Calculated properties

1. Lu3Y2GaN6 in P-6m2: r2SCAN static permittivity 39.2